Within r2SCAN+rVV10, an I atom (no bond to the surface; accepting 3 H bonds from O) of reacted HI (split into I (with no bond to the surface) and H (on O)) on amorphous Al2O3 with a surface OH density of 7.2 nm⁻² (surface concentration Γ = 0.90 nm⁻²) (remark: one small patch, and a learned potential made the glass; the surface is metastable, as it has a lower form; other products may be lower) is found to have a d_min(H···A) for H-bonds accepted from O of 2.27 Å and a height h above the top non-H atom of the adsorbate-free slab of 0.0 Å.